compound, space group, functional, ΔE_mix vs. C2/m Ba₃Zn₂Sb₄ and C2/m Ba₃Cd₂Sb₄ [meV atom⁻¹]
Ba₃ZnCdSb₄, "Cm, monoclinic", HSE12, 6.241